Calculated properties

* thermal ALD of Mo on Mo(110) from MoOCl4, then B2H6, doses: 10 Pa for 2 s then 100 Pa for 10 s, with 5 s purges: a mean-field microkinetic model on r2SCAN+rVV10//rev-vdW-DF2 (worse than guessing on published processes) (remark: this model missed its lab check; saturation is unsure, as dense layers rebuild the surface; no growth of Mo, with solid B6O favoured; that may be false, as this functional puts deposition too far uphill) net Mo atom uptake per ALD cycle at 200 °C 0.00 atoms/nm², net Mo atom uptake per ALD cycle at 300 °C 0.00 atoms/nm², net Mo atom uptake per ALD cycle at 400 °C 0.00 atoms/nm²
* thermal atomic layer deposition of Mo3Si from MoOCl4, followed by SiCl4 and then H2, on the Si-terminated Mo3Si(110) surface, doses: 10 Pa for 2 s then 100 Pa for 10 s then 100 Pa for 10 s, with 5 s purges: a mean-field microkinetic model on rev-vdW-DF2 (worse than guessing on published processes) (remark: this model missed its lab check; saturation is unsure, as dense layers rebuild the surface; etching; that may be false, as this functional puts deposition too far uphill) net Mo atom uptake per ALD cycle at 300 °C -1.6 atoms/nm², net Si atom uptake per ALD cycle at 300 °C -0.52 atoms/nm²